DFT results

Crystal, Space group, System, Method, Remark, Smallest-magnitude principal value of the ²⁹Si hyperfine tensor [MHz], Middle principal silicon-29 HFC value by magnitude [MHz], Largest-magnitude principal value of the ²⁹Si hyperfine tensor [MHz]
4H-SiC, P63mc, "F on C's site next to Sc on Si's site, 4H polytype, charge +1, spin 1/2, on the hexagonal site of C and the quasi-cubic site of Si, about Cs symmetry, nucleus: Si with 4 C at 1.87 to 1.90 Å, 2.92 Å from the atom with the most spin, mean of 2 alike", HSE06, the isotropic part lacks core polarization, -25.9, -26.6, -32.7